Calculated properties

Hg2ZnS3 (Cmc21)
functional: an optimally tuned hybrid (PBE-based)
tuned share of exact exchange at short range: 24.9 %
spread of the Wannier function that it's tuned on: 2.28 Å²

Nb2P4O15 (P21)
functional: an optimally tuned hybrid (PBE-based)
tuned share of exact exchange at short range: 27.1 %
spread of the Wannier function that it's tuned on: 1.11 Å²

chalcopyrite ZnGeP₂
functional: an optimally tuned hybrid (PBE-based)
tuned share of exact exchange at short range: 21.4 %
spread of the Wannier function that it's tuned on: 2.97 Å²

Ag₂BaSiS₄ (No. 23)
functional: an optimally tuned hybrid (PBE-based)
tuned share of exact exchange at short range: 29.9 %
spread of the Wannier function that it's tuned on: 2.40 Å²

beta-MoAg₂O₄
functional: an optimally tuned hybrid (PBE-based)
tuned share of exact exchange at short range: 41.1 %
spread of the Wannier function that it's tuned on: 0.74 Å²

Ba4ZrO6 (R-3c)
functional: an optimally tuned hybrid (PBE-based)
tuned share of exact exchange at short range: 23.4 %
spread of the Wannier function that it's tuned on: 1.72 Å²

ZnK₂GeO₄ (No. 29)
functional: an optimally tuned hybrid (PBE-based)
tuned share of exact exchange at short range: 29.8 %
spread of the Wannier function that it's tuned on: 1.00 Å²

AlIn₃P₄ (No. 215)
functional: an optimally tuned hybrid (PBE-based)
tuned share of exact exchange at short range: 23.2 %
spread of the Wannier function that it's tuned on: 3.49 Å²

ZnCN₂ (No. 122)
functional: an optimally tuned hybrid (PBE-based)
tuned share of exact exchange at short range: 30.2 %
spread of the Wannier function that it's tuned on: 1.20 Å²

ZrAg₂TeO₆ (No. 148)
functional: an optimally tuned hybrid (PBE-based)
tuned share of exact exchange at short range: 43.0 %
spread of the Wannier function that it's tuned on: 0.71 Å²

Bi₂Ba₂O₅ (No. 14)
functional: an optimally tuned hybrid (PBE-based)
tuned share of exact exchange at short range: 18.7 %
spread of the Wannier function that it's tuned on: 1.37 Å²

SbAsS₃ (No. 14)
functional: an optimally tuned hybrid (PBE-based)
tuned share of exact exchange at short range: 22.6 %
spread of the Wannier function that it's tuned on: 2.45 Å²